Compound & Symmetry & Functional & Average imaginary part of the interband relative permittivity (800–2500 nm) \\
\hline
InLaNi & Pnma & r2SCAN & 39 \\